DFT-PBEsol gives Ba2Mn2OSe2F2 (space group I4/mmm) (spins alternating (101) planes) a magnetic moment of 0.00 μB per atom.

MACE-MPA-0 (machine-learned potential) gives Ba2TaSnO6 (space group P4/mmm) an elastic constant C44 of 66.92 GPa, a Poisson's ratio (Hill average) of 0.210, a longitudinal speed of sound in a polycrystal of 5.131 km/s, a transverse speed of sound in a polycrystal of 3.109 km/s and an elastic Debye temperature of 414.4 K.

PET-OMat-S (machine-learned potential) predicts that BeZnSeTe (space group P3m1) (-1.5% biaxial strain in the (0001) plane) has an energy relative to the unstrained cell of 4.250 meV/atom and a mean in-plane stress, positive in tension of -2.008 GPa.

DFT (LDA) predicts that Zr2Ni (space group I4/mcm) (-2.4% biaxial strain in the (001) plane) has a density of states within about 0.2 eV of the Fermi level of 0.913 states/eV per atom, an energy relative to the unstrained cell of 13.89 meV/atom and a mean in-plane stress, positive in tension of -5.348 GPa.

DFT-PBEsol gives GeSi2O6 (space group C222) (+3% uniaxial strain along [001], other dimensions held) an energy relative to the unstrained cell of 6.583 meV/atom and a uniaxial stress, positive in tension of 4.940 GPa.

rSCAN predicts that BiInTa2Se8 (space group P2) (remark: doubtful: so small a gap may close between the k-points) has a theoretical band gap of 0.08 eV.

HSE06@PBE gives AlPO4 (aluminum phosphate) (space group I-4) a theoretical band gap of 7.67 eV. When AlPO4 (phase not stated) is measured, the optical gap is 8.1 eV.

WC gives FePtGe2 (space group P21) (-1.2% biaxial strain in the (001) plane) a magnetic moment of 0.00 μB per atom.

PBE+D3(BJ)-ATM predicts that Al2PAs (space group P3m1) has an electron effective mass of 0.37 electron masses.

DFT-r2SCAN gives Nb2Mo3 (space group C2/m) a density of states within about 0.2 eV of the Fermi level of 0.524 states/eV per atom.

EAM (force field) gives B11 TiAg (+1.5% uniaxial strain along [100]) a lowest optical phonon at the zone centre (negative if imaginary) of 85.97 cm⁻¹.

mBJ gives InAlO3 (space group R32) an electron effective mass of 0.35 electron masses.